Calculations on manganese at a Σ7 (321)[-111] symmetrical tilt grain boundary in face-centered cubic iridium (1.21 solute atoms per nm²) with RPBE (remark: the same calculation in r2SCAN missed its lab check; the functionals disagree on the sign) yield a segregation energy at the most favorable segregation site, referenced to the lowest-energy bulk Ir site (negative means segregation is favorable) of -0.02 eV.